Simulation summary

r2SCAN meta-GGA run on La2PdAl7 (space group P-4m2, No. 115) finished: L* value = 83, a* value = 1, CIELAB yellow-blue coordinate b* = 6, C*ab = 6